Ag₂AlGaO₄ (space group R3̄m) (1:1 superlattice) was studied in PBEsol, where its electron effective mass m* equals 0.40 mₑ.

Within LDA, Ga₄TeSeS₂ (space group P3m1) (1:1 superlattice) (remark: doubtful: the gap is so narrow that the bands may be inverted) is found to have an electron effective mass m* of 0.14 mₑ.

Ca₂GeSiN₄ (space group I4̄) was studied in r²SCAN, where its electron effective mass m* equals 0.36 mₑ.

Within PBEsol, CsNaZn₂AsP (space group P4mm) (1:1 superlattice) (remark: doubtful) is found to have an electron effective mass m* of 0.13 mₑ.